According to HISS, Ta5Cr4Ni (P4/mmm) has a theoretical energy gap of 0.00 eV.

At the r²SCAN+D3(BJ) level, trigonal SnSeTe (P-3m1) shows a cell volume per atom of 27.7 Å3/atom.

At the r²SCAN+D3(BJ) level, monoclinic C6H7N3O3 (P2_1/c) (-0.8% biaxial strain in the (001) plane) (remark: doubtful) shows a CBM effective mass of 3.84 m0.

According to r2SCAN, trigonal InAl2NAs2 (P3m1) has a unit cell dimension a of 3.799 Å, a c-axis lattice parameter of 19.23 Å, a theoretical density of 4.597 g/cm3 and a ⟨dNN⟩ of 2.260 Å.